DFT results

[DFT-PBE] Ag3In3SnSb (Pm), +2.4% (010) biaxial strain: mean in-plane stress, positive in tension = 0.814 GPa
[DFT-PBE] InGaO3 (R3c), +3% biaxial strain in the (11-20) plane, other dimensions held: mean in-plane stress, positive in tension = 8.472 GPa
[MS2] Sn5SiGe6 (P3m1), -1% (11-20) biaxial strain: mean in-plane stress, positive in tension = -1.232 GPa
[DFT-PBEsol] BaSrHf2O6 (P4/mmm), +0.75% (001) biaxial strain: mean in-plane stress, positive in tension = 2.939 GPa
[DFT-r2SCAN] SnSiO4 (Pc), +4.5% biaxial strain in (001), no Poisson relaxation: mean in-plane stress, positive in tension = 1.494 GPa
[DFT-PBEsol] C (Fd-3m), +3.6% biaxial strain in the (001) plane, other dimensions held: mean in-plane stress, positive in tension = 37.89 GPa
[DFT-PBEsol] K4ZnP2 (R-3m), +4.5% biaxial strain in the (0001) plane, other dimensions held: mean in-plane stress, positive in tension = 1.580 GPa
[DFT-r2SCAN] CuSn4 (Ccce), +3% biaxial strain in the (010) plane, other dimensions held: mean in-plane stress, positive in tension = 3.732 GPa
[DFT-PBEsol] LaRe3Si2 (P6/mmm), +2% (0001) biaxial strain: mean in-plane stress, positive in tension = 6.396 GPa
[rev-vdW-DF2] Mo4STe7 (Cm), -2% biaxial strain in the (001) plane: mean in-plane stress, positive in tension = -2.189 GPa
[DFT-PBE] W3MoO12 (Pmm2), -2.4% (001) biaxial strain: mean in-plane stress, positive in tension = -8.625 GPa
[DFT-PBE] Hf3ZrO8 (I-42m), +2.4% biaxial strain in the (100) plane, other dimensions held: mean in-plane stress, positive in tension = 6.886 GPa